| crystal | space group | case | functional | remark | result |
|---|---|---|---|---|---|
| LaAgSeTe | P21/c | cobalt atom occupying a silver lattice site (Co_{Ag}), x_Co = 25% | r2SCAN+rVV10 | - | net spin moment of the cell 2 μB; largest spin moment on one atom 1.879 μB |
| YNiSn (10-10) | P-62m | 12.5 Å thick | LDA | - | work function 3.5 eV |
| BaIr2Sn2 | P4/nmm | (100) surface, 9.1 Å film | rev-vdW-DF2 | - | work function 3.8 eV |
| Ni3CuAl3 | R3m | - | PET-OMat-S (machine-learned potential) | without LO-TO splitting | top optical phonon 371 cm-1 |
| Ir2Sn3 (100) | C2/c | 9.9 Å thick | HSE06 | - | density of states within about 0.2 eV of the Fermi level 0.312 states/eV per atom |
| Hg2ZnTe3 | Cc | (010) surface, 20.3 Å film | N12 | - | electron affinity 4.3 eV |
| Zr6CoIn2 | P-62m | tantalum atom occupying a zirconium lattice site (Ta_{Zr}) (13-fold site), site fraction 1/18 | OFR2 | - | density of states within about 0.4 eV of the Fermi level 1.111 states/eV per atom |
| Ir2NiO6 | P42/mnm | - | r²SCAN | doubtful: it includes the strain energy of another functional's geometry | energy of formation -1.0 eV/atom |
| Y2ScAg | P4/mmm | (110) surface, 7.4 Å film | r2SCAN+rVV10 | - | surface energy 1.1 J/m2 |
| VMoS2Se2 | Cm | - | rev-vdW-DF2 | - | lattice constant a 5.610 Å; lattice constant b 3.239 Å; lattice constant c 12.55 Å; density 5.434 g/cm³; mean distance to the nearest neighbour 2.425 Å; mean distance from Se to its 3 nearest neighbours 2.518 Å |
| SnSi4C | Imm2 | neutral silicon vacancy defect (Vac_{Si}) (site 2 of 4), 30-atom supercell, elemental reference states | r²SCAN | - | defect formation energy 0.0 eV |
| Ru8PbB9 | R3m | close dopant pair | HSE06 | - | density of states within about 0.4 eV of the Fermi level 0.206 states/eV per atom |